Ca2CoMnSi2O10 (space group P-1), element: O
functional: r²SCAN
formation energy of a surface O vacancy: 0.30 eV